DFT results

Hf4AlC2 (space group Cmcm) by DFT-PBEsol → density 11.60 g/cm³, energy above competing phases 65 meV/atom, states at Fermi level 0.44 per eV per atom
cubic ZrGa3 (space group Pm-3m) by DFT-r2SCAN → density 7.28 g/cm³, cohesive energy 4.03 eV/atom, states at Fermi level 0.36 per eV per atom
monoclinic Ca16PdSi7O32 (space group Cm) by DFT-r2SCAN → density 3.11 g/cm³, energy above competing phases 48 meV/atom, cohesive energy 6.01 eV/atom
rhombohedral Cd2FeSbO6 (space group R3) by r2SCAN+U → density 6.69 g/cm³, energy above competing phases -3 meV/atom